DFT results

Within r2SCAN meta-GGA, a native Pd interstitial (Pd<sub>i</sub>) in PdSi (space group Pnma, No. 62) (remark: not checked against measurements) is found to have a ΔV<sub>m</sub> (b axis) of -0.6 Å³, a Vineyard attempt frequency along b of 25 THz and an absolute value of the imaginary vibrational frequency of the transition state for the hop along b of 2.4 THz.